Computed values

Within DFT (PBEsol), Ge diffusion along the symmetric tilt grain boundary of hcp Ru with boundary plane (112̄1) and tilt axis [11̄00] (remark: the same calculation in r2SCAN missed its lab check) is found to have a relative energy of substitutional Ge, referenced to the most stable Ge state there of 0.00 eV and an excess energy of the Ge_Ru–V_Ru defect complex over the most favorable Ge state there of 1.78 eV.